Calculated properties

| Formula | Symmetry | Case | Theory | Average ³¹P isotropic shielding [ppm] | Intersite spread of the ³¹P chemical shielding σ_iso [ppm] |
|---|---|---|---|---|---|
| Be₂PH | Cmcm, no. 63 | element: P | r²SCAN-L | 846 | 0 |